Computed values

r2SCAN meta-GGA run on Pb2HfZrO6 in P4/mmm, on the lattice of Pb2HfTiO6 finished: calculated smallest direct gap = 2.833 eV
HSE06@PBE run on zinc-blende ZnSe in F-43m, -1.2% uniaxial strain along [110] finished: calculated smallest direct gap = 2.334 eV; vs observed: unstrained ZnSe (zincblende, F-43m): band gap = 2.7 eV (298 K)
HSE06@PBE run on K₂NaCl₃ in I4/mmm, No. 139 finished: calculated smallest direct gap = 6.147 eV
r2SCAN+rVV10 run on Ca3MgF8 in Cmmm, -3% biaxial strain in the (010) plane finished: calculated smallest direct gap = 7.436 eV